[r2SCAN with HSE06's shift] glassy 83.7ZnO–16.3Al₂O₃ (mol%) (remark: a learned potential made the glass): refractive index at 633 nm = 1.871
[r²SCAN] glassy 50.4Al₂O₃–49.6ZrO₂ (mol%) (remark: a learned potential made the glass): static dielectric constant = 13.5
[r²SCAN] amorphous Ta54Al22Hf13Mg11 oxide (remark: a learned potential made the glass): static dielectric constant = 15.0
[r2SCAN with HSE06's shift] glassy Si₆Se₇₃Te₂₁ (remark: a learned potential made the glass): refractive index at 1550 nm = 3.143
[r2SCAN with HSE06's shift] glassy Ge₄₉Se₃₀S₂₁ (remark: a learned potential made the glass; this method failed a lab check: Tauc gap, between like materials): theoretical Tauc gap = 0.901 eV
[r²SCAN] glassy 67SnO₂–23ZnO–10WO₃ (mol%) (remark: a learned potential made the glass): static dielectric constant = 15.2
[r2SCAN+rVV10] glassy Al₀.₅₆Hf₀.₄₄O₁.₄₀₅N₀.₂₁ (remark: a learned potential made the glass): density = 6.545 g/cm³, Young's modulus = 160 GPa, mean coordination of the cations = 5.29, mean bond length = 1.973 Å, formation energy = -3.17 eV/atom
[r2SCAN with HSE06's shift] glassy Ge₂₉Si₂₄Sb₁₆Te₃₁ (remark: a learned potential made the glass): refractive index at 1550 nm = 4.518
[r2SCAN with HSE06's shift] glassy 61.5HfO₂–28.6SiO₂–9.9La₂O₃ (mol%) (remark: a learned potential made the glass): theoretical Tauc gap = 5.88 eV, refractive index at 633 nm = 1.925
[r2SCAN+rVV10] glassy 42.1Al₂O₃–23.1B₂O₃–34.7CaO (mol%) (remark: a learned potential made the glass): density = 2.740 g/cm³, Young's modulus = 82.5 GPa, mean coordination of the cations = 4.45, mean bond length = 1.899 Å, formation energy = -3.08 eV/atom
[r2SCAN+rVV10] glassy Ge₂₃Ga₁₇Se₆₀ (remark: a learned potential made the glass): density = 4.608 g/cm³, Young's modulus = 28.6 GPa, mean coordination = 2.95, mean bond length = 2.426 Å, formation energy = -0.362 eV/atom
[r2SCAN+rVV10] glassy 26.6In₂O₃–45.6SnO₂–16.5ZnO–11.4HfO₂ (mol%) (remark: a learned potential made the glass): density = 6.920 g/cm³, Young's modulus = 124 GPa, mean coordination of the cations = 5.66, mean bond length = 2.106 Å, formation energy = -1.95 eV/atom
[r2SCAN+rVV10] glassy Ge₂₄In₂₀Te₅₆ (remark: a learned potential made the glass): density = 5.722 g/cm³, Young's modulus = 28.5 GPa, mean coordination = 3.15, mean bond length = 2.807 Å, formation energy = -0.129 eV/atom
[r²SCAN] glassy Si₀.₅₈B₀.₂₁Ca₀.₂₁O₁.₀₄₅N₀.₄₂₇ (remark: a learned potential made the glass): static dielectric constant = 7.60
[r²SCAN] glassy Ge₃₁Te₅₆Se₁₃ (remark: a learned potential made the glass): static dielectric constant = 25.4
[r2SCAN with HSE06's shift] glassy As₃₆Sb₂₈S₁₉Se₁₇ (remark: a learned potential made the glass): refractive index at 1550 nm = 3.553